Relaxed structures from a DFT study of interstitial F at the C core of the 90° Shockley partial in SiC (F-43m)

They can include metastable forms and reference structures, such as a clean host or a free molecule. Learned potentials proposed many of the starting structures, and made any amorphous part.

The defect in the dipole's cell (C288FSi288, charge +1), relaxed in r2SCAN:
577
Lattice="15.0888 -15.1411 0.0158 16.9147 15.1411 -0.0209 0 0 12.3218" pbc="T T T"
C 8.443 -7.879 0.014
Si 15.61 -7.253 0.007
C 15.646 -5.362 0.009
C 20.928 -5.381 0.007
Si 22.699 -4.793 0.015
Si 6.6 -4.692 0.009
Si 17.433 -4.734 0.007
C 22.758 -2.901 0.019
C 6.524 -2.803 0.004
C 12.195 -2.822 0.003
C 17.542 -2.843 0.011
Si 2.876 -2.195 0.007
Si 14.032 -2.196 0.009
Si 19.339 -2.223 0.002
C 2.617 -0.308 0.031
C 14.297 -0.312 0.013
Si 0.815 0.322 0.002
Si 16.097 0.325 0.007
Si 6.051 0.361 0.016
C 16.279 2.213 0.008
C 11.07 2.347 -0.005
Si 18.078 2.844 0.009
Si 23.544 2.772 0.036
Si 12.822 2.9 0.003
C 18.153 4.734 0.007
C 23.553 4.685 0.026
C 12.866 4.766 0.003
Si 25.358 5.339 -0.002
Si 14.627 5.379 0.003
Si 19.947 5.358 0.01
C 9.34 7.242 -0.005
C 14.635 7.257 0
C 19.966 7.254 0.003
Si 11.109 7.837 0
Si 16.399 7.889 -0.004
Si 21.754 7.892 0.006
C 11.092 9.695 0.007
C 16.362 9.776 -0.012
C 21.73 9.791 -0.006
Si 18.127 10.411 -0.012
Si 24.535 -2.351 0.084
Si 10.912 0.502 0.142
C 25.098 -0.533 0.43
Si 8.812 0.505 1.167
C 26.598 -0.5 1.263
C 9.41 -2.731 1.449
C 13.053 -12.934 1.541
Si 14.818 -12.294 1.546
C 14.74 -10.405 1.546
C 20.031 -10.367 1.53
Si 11.138 -9.799 1.547
Si 16.509 -9.77 1.546
C 11.131 -7.885 1.544
C 16.493 -7.883 1.546
C 21.775 -7.881 1.538
Si 12.932 -7.251 1.547
Si 18.264 -7.251 1.545
Si 23.544 -7.298 1.549
C 12.967 -5.351 1.548
C 18.296 -5.366 1.548
C 7.55 -5.296 1.545
Si 20.07 -4.753 1.547
Si 9.367 -4.658 1.507
Si 14.772 -4.728 1.549
C 20.164 -2.862 1.55
Si 21.936 -2.267 1.549
Si 26.987 -2.336 1.51
Si 16.696 -2.204 1.548
Si 11.337 -2.15 1.529
C 22.225 -0.365 1.547
C 16.951 -0.317 1.544
Si 18.778 0.31 1.529
Si 23.972 0.268 1.537
Si 30.169 0.313 1.506
C 3.262 2.229 1.531
C 13.647 2.222 1.545
C 18.968 2.198 1.545
C 8.448 2.319 1.466
Si 26.297 2.736 1.534
Si 20.796 2.81 1.548
Si 4.984 2.903 1.515
Si 10.199 2.946 1.526
Si 15.422 2.852 1.547
C 15.494 4.739 1.544
C 20.849 4.709 1.55
C 26.246 4.666 1.532
C 10.219 4.796 1.538
Si 6.697 5.4 1.508
Si 11.988 5.38 1.542
Si 17.272 5.371 1.544
C 11.988 7.243 1.547
C 17.289 7.26 1.539
C 22.668 7.251 1.547
Si 13.747 7.873 1.54
Si 19.069 7.893 1.539
C 13.711 9.753 1.535
C 19.04 9.788 1.531
Si 15.463 10.397 1.527
Si 20.82 10.433 1.532
C 15.369 12.283 1.512
Si 17.11 12.931 1.517
C 16.883 14.822 1.516
Si 7.546 -7.227 1.556
C 23.542 -5.441 1.556
Si 25.31 -4.888 1.573
C 25.296 -3.05 1.61
C 3.825 -2.813 1.552
C 14.88 -2.835 1.553
Si 5.61 -2.143 1.566
C 5.338 -0.257 1.612
C 11.756 -0.298 1.592
Si 3.484 0.344 1.561
Si 13.498 0.33 1.564
C 24.397 2.084 1.64
Si 22.655 5.331 1.567
F 24.495 -0.734 2.91
C 9.092 -0.277 2.894
Si 8.601 -2.103 3.021
C 29.259 -0.334 3.008
Si 27.375 0.267 2.967
Si 7.578 2.947 3.015
C 7.58 4.802 3.042
Si 14.464 12.919 3.044
C 15.716 -12.925 3.085
Si 17.467 -12.286 3.09
C 12.051 -10.421 3.085
C 17.397 -10.401 3.086
Si 13.837 -9.781 3.085
Si 19.152 -9.76 3.081
C 8.443 -7.883 3.092
C 13.823 -7.886 3.085
C 19.135 -7.884 3.084
Si 15.608 -7.257 3.086
Si 20.899 -7.273 3.081
Si 10.238 -7.227 3.082
C 15.645 -5.366 3.086
C 20.909 -5.403 3.089
C 10.257 -5.301 3.07
Si 22.673 -4.838 3.095
Si 12.08 -4.702 3.087
Si 17.429 -4.738 3.088
Si 6.652 -4.635 3.091
C 22.7 -2.958 3.103
C 27.84 -2.892 3.082
C 12.164 -2.804 3.098
C 17.536 -2.847 3.087
C 6.646 -2.669 3.089
Si 24.445 -2.537 3.131
Si 2.868 -2.197 3.084
Si 14.021 -2.19 3.094
Si 19.326 -2.231 3.09
C 2.625 -0.307 3.083
C 14.296 -0.307 3.116
C 19.591 -0.34 3.094
Si 0.826 0.324 3.064
Si 10.863 0.347 3.093
Si 16.101 0.325 3.095
Si 21.385 0.297 3.094
C 11.014 2.238 3.061
C 16.285 2.213 3.085
C 21.673 2.164 3.124
C 27.24 2.166 3.056
C 5.823 2.352 3.067
Si 18.083 2.844 3.084
Si 29.038 2.821 3.054
Si 12.788 2.856 3.079
C 12.846 4.737 3.083
C 18.159 4.736 3.082
C 23.554 4.67 3.121
Si 25.357 5.333 3.082
Si 9.342 5.398 3.073
Si 14.617 5.364 3.082
Si 19.954 5.362 3.087
C 14.628 7.247 3.079
C 9.337 7.253 3.08
C 19.977 7.265 3.079
Si 11.107 7.843 3.094
Si 16.395 7.884 3.077
Si 21.771 7.907 3.082
C 11.087 9.701 3.109
C 16.359 9.771 3.068
C 21.763 9.829 3.071
Si 12.826 10.361 3.08
Si 18.124 10.408 3.067
C 18.025 12.296 3.057
Si 6.016 0.501 3.214
Si 23.538 2.749 3.186
Si 8.107 0.511 4.251
C 8.439 2.321 4.55
C 13.038 -12.937 4.616
Si 14.811 -12.3 4.623
C 14.734 -10.41 4.626
C 20.03 -10.364 4.63
Si 11.155 -9.773 4.627
Si 16.504 -9.777 4.626
C 11.141 -7.869 4.621
C 16.485 -7.892 4.627
C 21.777 -7.88 4.621
Si 18.253 -7.264 4.626
Si 23.545 -7.286 4.635
Si 7.544 -7.229 4.633
Si 12.936 -7.246 4.624
C 12.971 -5.351 4.622
C 18.275 -5.388 4.629
C 23.541 -5.425 4.643
C 7.549 -5.301 4.63
Si 20.043 -4.789 4.635
Si 9.364 -4.661 4.622
Si 14.772 -4.73 4.626
C 20.102 -2.924 4.634
C 3.808 -2.832 4.618
C 14.882 -2.841 4.628
C 9.402 -2.734 4.619
Si 26.958 -2.26 4.621
Si 16.691 -2.207 4.627
Si 5.576 -2.145 4.625
C 22.142 -0.524 4.645
C 26.677 -0.372 4.568
C 16.936 -0.321 4.628
Si 3.421 0.335 4.642
Si 18.73 0.316 4.624
Si 30.158 0.312 4.56
C 3.255 2.228 4.619
C 13.635 2.222 4.623
C 18.946 2.204 4.629
Si 15.42 2.848 4.622
Si 20.764 2.828 4.642
Si 26.35 2.83 4.627
Si 4.98 2.908 4.619
Si 10.194 2.902 4.599
C 15.493 4.735 4.622
C 20.839 4.722 4.632
C 26.284 4.723 4.618
C 10.215 4.769 4.608
Si 22.647 5.342 4.645
Si 6.699 5.398 4.593
Si 11.983 5.371 4.625
Si 17.272 5.367 4.622
C 11.986 7.239 4.632
C 17.289 7.256 4.617
C 22.665 7.257 4.625
Si 13.747 7.869 4.62
Si 19.069 7.888 4.617
C 13.714 9.746 4.614
C 19.037 9.78 4.607
Si 15.462 10.397 4.605
Si 20.815 10.423 4.609
C 15.368 12.287 4.589
Si 17.111 12.932 4.593
C 16.89 14.825 4.575
Si 25.298 -4.828 4.671
C 25.271 -2.95 4.681
Si 21.856 -2.382 4.669
Si 11.293 -2.153 4.653
C 5.165 -0.283 4.679
C 11.574 -0.268 4.697
Si 13.433 0.34 4.651
C 24.562 2.165 4.736
C 23.5 -0.615 4.982
Si 25.011 0.367 5.212
C 7.827 -0.283 5.961
C 10.271 -5.326 6.15
C 27.84 -2.909 6.148
Si 8.319 -2.137 6.093
C 29.374 -0.338 6.112
Si 27.59 0.265 6.09
C 5.875 2.256 6.143
Si 29.048 2.834 6.149
Si 7.588 2.933 6.102
C 7.579 4.79 6.128
Si 9.344 5.387 6.147
C 16.364 9.775 6.146
Si 18.128 10.41 6.146
C 18.032 12.299 6.136
Si 14.472 12.908 6.129
C 15.71 -12.927 6.165
Si 17.46 -12.287 6.169
C 12.054 -10.412 6.168
C 17.394 -10.401 6.167
Si 13.838 -9.777 6.168
Si 19.146 -9.749 6.163
C 8.442 -7.878 6.175
C 13.822 -7.883 6.167
C 19.132 -7.877 6.165
Si 15.606 -7.257 6.168
Si 20.9 -7.268 6.165
Si 10.242 -7.236 6.163
C 15.638 -5.366 6.169
C 20.915 -5.4 6.171
Si 22.688 -4.812 6.196
Si 6.601 -4.693 6.169
Si 12.089 -4.714 6.163
Si 17.422 -4.742 6.17
C 22.71 -2.957 6.207
C 17.52 -2.851 6.172
C 6.525 -2.803 6.164
C 12.193 -2.823 6.163
Si 2.876 -2.195 6.166
Si 14.029 -2.198 6.168
Si 19.307 -2.236 6.174
Si 24.433 -2.177 6.213
C 2.619 -0.308 6.187
C 14.291 -0.315 6.169
C 19.552 -0.342 6.16
Si 0.817 0.322 6.156
Si 16.085 0.322 6.162
Si 21.348 0.285 6.191
Si 6.052 0.361 6.176
C 16.276 2.21 6.165
C 21.661 2.16 6.165
C 27.263 2.161 6.16
C 11.071 2.347 6.155
Si 18.072 2.845 6.168
Si 23.522 2.773 6.238
Si 12.823 2.899 6.163
C 18.153 4.734 6.165
C 23.543 4.689 6.188
C 12.867 4.765 6.164
Si 25.352 5.339 6.164
Si 14.629 5.378 6.163
Si 19.946 5.36 6.17
C 9.339 7.244 6.155
C 14.636 7.256 6.159
C 19.966 7.255 6.162
Si 11.101 7.857 6.171
Si 16.4 7.889 6.156
Si 21.755 7.89 6.164
C 11.077 9.728 6.189
C 21.731 9.79 6.152
Si 12.826 10.361 6.151
Si 10.914 0.501 6.301
C 25.201 -0.401 6.935
Si 8.813 0.505 7.328
C 26.674 -0.474 7.531
C 9.41 -2.731 7.61
C 8.449 2.319 7.627
C 13.056 -12.934 7.699
Si 14.819 -12.294 7.706
C 14.739 -10.406 7.707
C 20.031 -10.369 7.691
Si 11.134 -9.798 7.71
Si 16.507 -9.773 7.707
C 11.13 -7.883 7.706
C 16.489 -7.886 7.707
C 21.776 -7.886 7.7
Si 12.93 -7.252 7.708
Si 18.259 -7.256 7.707
Si 23.547 -7.298 7.712
Si 7.544 -7.225 7.718
C 23.541 -5.452 7.721
C 12.964 -5.352 7.71
C 18.285 -5.373 7.709
C 7.55 -5.294 7.706
Si 20.058 -4.764 7.711
Si 9.367 -4.658 7.668
Si 14.767 -4.731 7.711
C 20.132 -2.876 7.713
C 3.826 -2.813 7.711
C 14.871 -2.838 7.716
Si 21.905 -2.293 7.726
Si 26.956 -2.328 7.697
Si 11.336 -2.15 7.69
Si 16.681 -2.207 7.713
Si 5.611 -2.143 7.726
C 22.159 -0.39 7.687
C 16.909 -0.319 7.711
Si 3.483 0.343 7.72
Si 13.498 0.328 7.726
Si 18.711 0.314 7.705
Si 30.192 0.314 7.661
C 3.261 2.228 7.691
C 13.647 2.219 7.705
C 18.947 2.202 7.709
Si 26.272 2.74 7.713
Si 20.777 2.82 7.721
Si 4.984 2.902 7.676
Si 10.2 2.947 7.686
Si 15.422 2.85 7.708
C 15.495 4.737 7.704
C 20.841 4.718 7.712
C 26.243 4.674 7.698
C 10.22 4.796 7.698
Si 22.649 5.341 7.73
Si 6.697 5.398 7.669
Si 11.988 5.382 7.701
Si 17.273 5.37 7.705
C 11.988 7.247 7.705
C 17.291 7.26 7.698
C 22.666 7.258 7.708
Si 13.748 7.873 7.698
Si 19.07 7.894 7.699
C 13.715 9.75 7.691
C 19.041 9.788 7.691
Si 15.464 10.395 7.685
Si 20.821 10.432 7.691
C 15.373 12.281 7.669
Si 17.114 12.93 7.674
C 16.898 14.821 7.67
Si 25.276 -4.803 7.753
C 25.226 -2.947 7.792
C 5.338 -0.257 7.772
C 11.756 -0.299 7.753
C 24.364 2.137 7.823
Si 23.913 0.261 8.076
C 9.092 -0.276 9.055
Si 27.474 0.275 9.113
C 15.717 -12.926 9.245
C 12.055 -10.416 9.246
C 17.396 -10.403 9.247
Si 13.839 -9.778 9.246
Si 19.15 -9.763 9.242
C 13.824 -7.885 9.246
C 19.131 -7.89 9.245
Si 15.608 -7.256 9.247
Si 20.894 -7.278 9.242
Si 10.238 -7.226 9.243
C 15.643 -5.366 9.249
C 20.901 -5.419 9.249
C 10.256 -5.3 9.231
Si 12.08 -4.702 9.249
Si 17.427 -4.737 9.249
C 27.854 -2.911 9.234
Si 2.869 -2.198 9.244
Si 8.601 -2.103 9.182
C 2.628 -0.307 9.244
C 19.539 -0.335 9.242
C 29.319 -0.334 9.166
Si 0.83 0.323 9.225
Si 21.334 0.268 9.218
C 11.015 2.238 9.222
C 27.256 2.172 9.218
C 5.823 2.351 9.228
Si 29.043 2.829 9.215
Si 7.578 2.946 9.176
Si 12.789 2.854 9.239
C 12.847 4.735 9.24
C 18.156 4.738 9.246
C 7.58 4.8 9.204
Si 25.353 5.339 9.245
Si 9.343 5.397 9.234
Si 14.618 5.363 9.242
C 14.63 7.244 9.237
C 9.339 7.25 9.241
C 19.976 7.268 9.241
Si 11.105 7.852 9.245
Si 16.396 7.883 9.237
Si 21.77 7.911 9.245
C 16.361 9.77 9.227
C 21.762 9.832 9.233
Si 12.829 10.355 9.234
Si 18.125 10.407 9.228
C 18.028 12.296 9.217
Si 14.473 12.915 9.199
Si 17.467 -12.287 9.25
C 8.442 -7.878 9.255
Si 22.666 -4.851 9.251
Si 6.652 -4.634 9.252
C 22.67 -3.022 9.255
C 12.162 -2.804 9.261
C 17.528 -2.849 9.251
C 6.646 -2.668 9.251
Si 14.018 -2.191 9.259
Si 19.314 -2.226 9.251
C 14.289 -0.307 9.284
Si 10.864 0.347 9.255
Si 16.089 0.325 9.267
C 16.28 2.213 9.25
C 21.653 2.16 9.274
Si 18.077 2.847 9.251
Si 23.525 2.783 9.346
C 23.542 4.698 9.292
Si 19.951 5.366 9.251
C 11.087 9.709 9.254
Si 24.354 -2.347 9.373
Si 6.015 0.5 9.375
C 23.834 -0.512 9.883
Si 8.106 0.51 10.412
C 22.311 -0.5 10.6
C 26.779 -0.378 10.662
Si 30.177 0.311 10.724
C 8.438 2.32 10.711
C 15.375 12.285 10.747
C 16.902 14.824 10.742
C 13.046 -12.936 10.776
Si 14.815 -12.298 10.784
C 14.737 -10.408 10.787
C 20.03 -10.364 10.791
Si 11.155 -9.774 10.786
Si 16.507 -9.774 10.787
C 11.142 -7.869 10.782
C 16.489 -7.887 10.787
C 21.778 -7.881 10.782
Si 18.259 -7.256 10.785
Si 23.547 -7.287 10.795
Si 7.544 -7.226 10.796
Si 12.937 -7.245 10.785
C 18.286 -5.376 10.789
C 23.546 -5.43 10.801
C 7.549 -5.298 10.792
C 12.972 -5.35 10.784
Si 20.058 -4.769 10.786
Si 25.305 -4.835 10.809
Si 9.364 -4.66 10.783
Si 14.774 -4.729 10.789
C 25.288 -2.983 10.838
C 20.134 -2.892 10.791
C 3.807 -2.831 10.781
C 14.884 -2.839 10.792
C 9.402 -2.733 10.781
Si 21.904 -2.332 10.773
Si 26.974 -2.276 10.753
Si 11.293 -2.152 10.815
Si 16.695 -2.205 10.793
Si 5.575 -2.144 10.787
C 5.164 -0.283 10.842
C 16.941 -0.318 10.799
Si 3.42 0.335 10.805
Si 13.432 0.341 10.818
Si 18.74 0.317 10.787
C 3.254 2.229 10.781
C 13.634 2.223 10.787
C 18.947 2.206 10.794
Si 15.419 2.849 10.787
Si 20.768 2.826 10.793
Si 26.353 2.82 10.785
Si 4.979 2.908 10.78
Si 10.193 2.9 10.76
C 15.492 4.736 10.785
C 20.838 4.724 10.795
C 26.283 4.719 10.777
C 10.215 4.767 10.769
Si 6.699 5.398 10.754
Si 11.983 5.368 10.78
Si 17.271 5.368 10.785
Si 22.643 5.353 10.809
C 11.988 7.233 10.781
C 17.288 7.257 10.779
C 22.663 7.264 10.792
Si 13.749 7.864 10.777
Si 19.068 7.89 10.781
C 13.72 9.738 10.769
C 19.036 9.782 10.77
Si 15.465 10.395 10.764
Si 20.815 10.424 10.772
Si 17.116 12.932 10.754
C 11.574 -0.268 10.86
C 24.569 2.147 10.885
Si 25.039 0.26 11.017
C 7.826 -0.284 12.122
Si 21.507 0.268 12.234
Si 27.587 0.265 12.21
C 15.711 -12.926 12.328
Si 17.461 -12.285 12.331
C 12.058 -10.412 12.327
C 17.396 -10.397 12.328
Si 13.841 -9.775 12.328
Si 19.149 -9.744 12.323
C 13.825 -7.881 12.328
C 19.137 -7.869 12.325
Si 20.906 -7.257 12.322
Si 10.243 -7.236 12.323
C 10.272 -5.326 12.311
Si 12.09 -4.713 12.324
C 27.856 -2.921 12.294
Si 8.319 -2.136 12.254
C 19.648 -0.338 12.291
C 29.372 -0.339 12.274
C 21.693 2.161 12.311
C 27.277 2.159 12.312
C 5.874 2.256 12.305
Si 29.055 2.834 12.306
Si 7.588 2.933 12.263
C 7.578 4.79 12.289
Si 9.343 5.384 12.308
Si 12.835 10.348 12.303
C 18.031 12.299 12.301
Si 14.481 12.907 12.285
